Simulation summary

## gas-phase reaction Bi(OEt)3 → Bi(OEt)2 + OEt
PBE0-D3(BJ) results
r(Bi-O), leaving ligand, reactant geometry: 2.058 Å
total Wiberg-Mayer bond order to the leaving ligand: 0.72
k_rel (relaxed force constant) of the bond undergoing dissociation: 264 N/m
q_Bader(leaving ligand) in the reactant: -0.61 e
electronic dissociation energy to unrelaxed fragments: 299 kJ/mol